Simulation summary

| compound | space group | system | functional | remark | solution energy E_sol (elemental solute reference) [eV] |
|---|---|---|---|---|---|
| tetragonal WGe₂ | I4/mmm, no. 139 | dilute B_Ge | r2SCAN | with a chemical potential of 0.0 eV for the replaced atom | 1.12 |
| delta-WC | - | dilute F_C | r2SCAN | with a chemical potential of -0.35 eV for the replaced atom | 0.17 |